{"formula": "Pd3Al5", "sg": "Pmmm", "xc": "PBEsol", "mean atomic volume [Å3/atom]": 14.5}